Computed values

r²SCAN run on TbNiC2 (space group Amm2), (100) surface, no spin finished: electron work function = 3.08 eV
r²SCAN run on Sc7Se6S(12-32) surface (space group R-3) finished: electron work function = 2.98 eV
r²SCAN run on Ta2H3 (space group R-3c), (10-11) surface finished: electron work function = 4.23 eV
r²SCAN run on Mg2ZnGa4 (space group I4/mmm), (100) surface finished: electron work function = 3.42 eV
GGA-PBEsol run on Pd2Cu2H3 (space group Cmmm), (110) surface finished: electron work function = 5.07 eV
GGA-PBEsol run on NbZr2C3(10-10) surface (space group P63/mmc) finished: electron work function = 3.70 eV
r²SCAN run on D03 CoFe3(331) surface (space group Fm-3m) finished: electron work function = 4.41 eV
r2SCAN+rVV10 run on Cu3Sn2Sb (space group P63/mmc), (21-30) surface finished: electron work function = 4.42 eV
r²SCAN run on Rh2Ru2SrB4(110) surface (space group P-4) finished: electron work function = 2.67 eV
r²SCAN run on MoV2Si(211) surface (space group P42/mmc) finished: electron work function = 4.10 eV
r²SCAN run on AlFe(110) surface (space group P4/mmm) finished: electron work function = 4.52 eV
r2SCAN+rVV10 run on Au3Cs2Br(11-20) surface (space group P-3m1) finished: electron work function = 2.98 eV